Q: What does r2SCAN meta-GGA give for CuP4 in P21/c?
A: The enthalpy of formation is -0.05 eV atom⁻¹.

Task: estimate the r²SCAN+rVV10 result for ThBaRb2Se4 in P2/m.
Answer: magnitude of the Th quadrupole coupling constant 1436 MHz and highest nuclear quadrupole resonance frequency of thorium 382 MHz